[r2SCAN] m-HfO2, substitutional N impurity at the O site neighboring a substitutional Si impurity at the Hf site, charge state +3, 3-fold coordinated O site, C1 symmetry: interatomic distance d_N–O from the defect N, averaged over 2 adjacent O atoms = 1.437 angstrom, interatomic distance d_Si–O from the defect Si, averaged over 3 adjacent O atoms = 1.742 angstrom, total magnetic moment (spin contribution) = 0 μ_B